DFT results

benzene adsorbed on W(110), with half a layer of O in threefold hollows (2×1), coverage 0.88 per nm², intact by r2SCAN+rVV10 -> deformation energy of the surface 0.01 eV, deformation energy of the adsorbate 0.01 eV, interaction energy of the deformed adsorbate and surface -0.73 eV, nonlocal dispersion term of the adsorption energy -0.46 eV
GaCl3 on O-precovered Ir(111) (quarter monolayer, fcc hollows, 2×2 periodicity), coverage 0.98 per nm², intact by r2SCAN+rVV10 (remark: at best metastable, as a reacted form is lower in r2SCAN+rVV10) -> deformation energy of the surface 0.25 eV, deformation energy of the adsorbate 0.63 eV, interaction energy of the deformed adsorbate and surface -2.79 eV, nonlocal dispersion term of the adsorption energy -0.52 eV, zero-point energy change on adsorption 0.02 eV, highest harmonic wavenumber of the adsorbate 451 cm-1
HfF4 adsorption complex on OH-covered amorphous HfO2, with 6.7 OH groups/nm², coverage 0.84 per nm², intact by r2SCAN+rVV10 (remark: one small patch, and a learned potential made the glass) -> deformation energy of the surface 2.38 eV, deformation energy of the adsorbate 3.80 eV, interaction energy of the deformed adsorbate and surface -9.65 eV, nonlocal dispersion term of the adsorption energy -0.63 eV, zero-point energy change on adsorption 0.05 eV, highest harmonic wavenumber of the adsorbate 592 cm-1
HfCl4/Si(111):H, with each top-layer Si bonded to a single H, coverage 0.87 per nm², intact by r2SCAN+rVV10 -> deformation energy of the surface 0.01 eV, deformation energy of the adsorbate 0.05 eV, interaction energy of the deformed adsorbate and surface -0.41 eV, nonlocal dispersion term of the adsorption energy -0.29 eV, zero-point energy change on adsorption 0.01 eV, highest harmonic wavenumber of the adsorbate 393 cm-1
2,2,6,6-tetramethyl-3,5-heptanedione (enol) adsorbed on 4H-SiC(0001), with one OH on each top Si atom, coverage 0.56 per nm², intact by r2SCAN+rVV10 (remark: an idealized termination) -> deformation energy of the surface 0.07 eV, deformation energy of the adsorbate 0.07 eV, interaction energy of the deformed adsorbate and surface -0.91 eV, nonlocal dispersion term of the adsorption energy -0.56 eV
C2H6 on 2×1-reconstructed Si0.5Ge0.5(100) with both atoms of each dimer capped by one Cl, coverage 0.82 per nm², intact by r2SCAN+rVV10 (remark: one random arrangement of the alloy) -> deformation energy of the surface 0.00 eV, deformation energy of the adsorbate 0.00 eV, interaction energy of the deformed adsorbate and surface -0.16 eV, nonlocal dispersion term of the adsorption energy -0.11 eV
SiH2(NEt2)2 adsorbed on a free sheet of graphene, coverage 0.77 per nm², intact by r2SCAN+rVV10 -> deformation energy of the surface 0.00 eV, deformation energy of the adsorbate 0.01 eV, interaction energy of the deformed adsorbate and surface -0.65 eV, nonlocal dispersion term of the adsorption energy -0.47 eV
SiH(NMe2)3 adsorbed on β-Si3N4(0001) with 6.0 OH and 6.0 NH per nm², coverage 0.67 per nm², intact by r2SCAN+rVV10 (remark: the surface is metastable, as it has a lower form) -> deformation energy of the surface 0.39 eV, deformation energy of the adsorbate 0.18 eV, interaction energy of the deformed adsorbate and surface -1.52 eV, nonlocal dispersion term of the adsorption energy -0.53 eV
NH2 on clean MgO(100), coverage 0.71 per nm², intact by r2SCAN+rVV10 -> deformation energy of the surface 0.11 eV, deformation energy of the adsorbate 0.01 eV, interaction energy of the deformed adsorbate and surface -0.80 eV, nonlocal dispersion term of the adsorption energy -0.10 eV, zero-point energy change on adsorption 0.11 eV, highest harmonic wavenumber of the adsorbate 3518 cm-1
TaCl5 on hydroxylated anatase TiO2(001) with 4.7 terminal OH per nm², coverage 0.78 per nm², intact by r2SCAN+rVV10 (remark: the real surface's reconstruction is left out) -> deformation energy of the surface 0.46 eV, deformation energy of the adsorbate 0.62 eV, interaction energy of the deformed adsorbate and surface -2.65 eV, nonlocal dispersion term of the adsorption energy -0.46 eV, zero-point energy change on adsorption 0.02 eV, highest harmonic wavenumber of the adsorbate 392 cm-1
2,4-dimethyl-1,3-pentadiene adsorbed on hydroxylated α-Al2O3(0001), with 15.3 bridging OH per nm², coverage 0.73 per nm², intact by r2SCAN+rVV10 -> deformation energy of the surface 0.03 eV, deformation energy of the adsorbate 0.02 eV, interaction energy of the deformed adsorbate and surface -0.81 eV, nonlocal dispersion term of the adsorption energy -0.44 eV
MeOH adsorbed on bare amorphous InGaZnO4, coverage 0.86 per nm², intact by r2SCAN+rVV10 (remark: one small patch, and a learned potential made the glass) -> deformation energy of the surface 0.28 eV, deformation energy of the adsorbate 0.09 eV, interaction energy of the deformed adsorbate and surface -1.94 eV, nonlocal dispersion term of the adsorption energy -0.16 eV, zero-point energy change on adsorption 0.06 eV, highest harmonic wavenumber of the adsorbate 3131 cm-1
AlMe3 adsorbed on AlN(10-10), with one NH2 on each top Al and one H on each top N, coverage 1.08 per nm², intact by r2SCAN+rVV10 -> deformation energy of the surface 0.49 eV, deformation energy of the adsorbate 0.46 eV, interaction energy of the deformed adsorbate and surface -2.41 eV, nonlocal dispersion term of the adsorption energy -0.37 eV
AlHMe2 adsorbed on bare Ge(100), with buckled dimers (p(2×2)), coverage 0.78 per nm², intact by r2SCAN+rVV10 (remark: at best metastable, as a reacted form is lower in r2SCAN+rVV10) -> deformation energy of the surface 0.27 eV, deformation energy of the adsorbate 1.54 eV, interaction energy of the deformed adsorbate and surface -2.85 eV, nonlocal dispersion term of the adsorption energy -0.37 eV
HfCl4 adsorption on clean Ia-3 In2O3(111), coverage 0.56 per nm², intact by r2SCAN+rVV10 (remark: partly dissociated, with a bond stretched by over 18%; at best metastable, as a reacted form is lower in r2SCAN+rVV10) -> deformation energy of the surface 0.96 eV, deformation energy of the adsorbate 2.71 eV, interaction energy of the deformed adsorbate and surface -6.53 eV, nonlocal dispersion term of the adsorption energy -0.49 eV, zero-point energy change on adsorption 0.01 eV, highest harmonic wavenumber of the adsorbate 377 cm-1
CF2/β-Mo2N(001) adsorption system, bare surface, coverage 0.69 per nm², intact by r2SCAN+rVV10 (remark: the surface is metastable, as it has a lower form; at best metastable, as a reacted form is lower in r2SCAN+rVV10; a bond of the surface opens) -> deformation energy of the surface 0.44 eV, deformation energy of the adsorbate 0.62 eV, interaction energy of the deformed adsorbate and surface -3.87 eV, nonlocal dispersion term of the adsorption energy -0.22 eV, zero-point energy change on adsorption 0.03 eV, highest harmonic wavenumber of the adsorbate 1032 cm-1
GeF4 adsorbed on silanol-terminated α-cristobalite SiO2(101), 4.9 single (non-geminal) silanols per nm², coverage 0.61 per nm², intact by r2SCAN+rVV10 (remark: at best metastable, as a reacted form is lower in r2SCAN+rVV10) -> deformation energy of the surface 0.19 eV, deformation energy of the adsorbate 0.57 eV, interaction energy of the deformed adsorbate and surface -1.40 eV, nonlocal dispersion term of the adsorption energy -0.17 eV, zero-point energy change on adsorption 0.03 eV, highest harmonic wavenumber of the adsorbate 763 cm-1
HNMe2 adsorbed on hydroxylated wurtzite ZnO(10-10), with 3.0 terminal OH, 3.0 bridging OH and 3.0 H2O per nm², coverage 0.75 per nm², intact by r2SCAN+rVV10 -> deformation energy of the surface 0.69 eV, deformation energy of the adsorbate 0.03 eV, interaction energy of the deformed adsorbate and surface -1.51 eV, nonlocal dispersion term of the adsorption energy -0.28 eV
CoCp2 adsorbed on Ru(0001), with a full layer of H in fcc hollows, coverage 0.99 per nm², intact by r2SCAN+rVV10 -> deformation energy of the surface 0.00 eV, deformation energy of the adsorbate 0.11 eV, interaction energy of the deformed adsorbate and surface -1.25 eV, nonlocal dispersion term of the adsorption energy -0.52 eV
H2O on the Ti-ended clean TiN(111) slab, coverage 1.08 per nm², intact by r2SCAN+rVV10 (remark: the slab's magnetism is unchecked; the slab's magnetism is probably much exaggerated; at best metastable, as a reacted form is lower in r2SCAN+rVV10) -> deformation energy of the surface 0.04 eV, deformation energy of the adsorbate 0.01 eV, interaction energy of the deformed adsorbate and surface -0.94 eV, nonlocal dispersion term of the adsorption energy -0.12 eV, zero-point energy change on adsorption 0.06 eV, highest harmonic wavenumber of the adsorbate 3683 cm-1
HBr adsorbed on θ-TaN(0001), with a full layer of NH in the places of the next N, coverage 1.12 per nm², intact by r2SCAN+rVV10 (remark: an idealized termination; at best metastable, as a reacted form is lower in r2SCAN+rVV10) -> deformation energy of the surface 0.07 eV, deformation energy of the adsorbate 0.03 eV, interaction energy of the deformed adsorbate and surface -0.51 eV, nonlocal dispersion term of the adsorption energy -0.17 eV, zero-point energy change on adsorption 0.03 eV, highest harmonic wavenumber of the adsorbate 2095 cm-1
Hf(NMe2)4 adsorbed on a free monolayer of WS2, coverage 0.72 per nm², intact by r2SCAN+rVV10 -> deformation energy of the surface 0.00 eV, deformation energy of the adsorbate 0.10 eV, interaction energy of the deformed adsorbate and surface -0.81 eV, nonlocal dispersion term of the adsorption energy -0.65 eV
SiH4/Mo(110), clean surface, coverage 0.89 per nm², intact by r2SCAN+rVV10 (remark: partly dissociated, with a bond stretched by over 18%; at best metastable, as a reacted form is lower in r2SCAN+rVV10) -> deformation energy of the surface 0.17 eV, deformation energy of the adsorbate 2.63 eV, interaction energy of the deformed adsorbate and surface -5.58 eV, nonlocal dispersion term of the adsorption energy -0.28 eV, zero-point energy change on adsorption -0.03 eV, highest harmonic wavenumber of the adsorbate 2216 cm-1
CH3F/Cu(111), clean surface, coverage 1.14 per nm², intact by r2SCAN+rVV10 -> deformation energy of the surface 0.01 eV, deformation energy of the adsorbate 0.00 eV, interaction energy of the deformed adsorbate and surface -0.29 eV, nonlocal dispersion term of the adsorption energy -0.16 eV, zero-point energy change on adsorption 0.02 eV, highest harmonic wavenumber of the adsorbate 3130 cm-1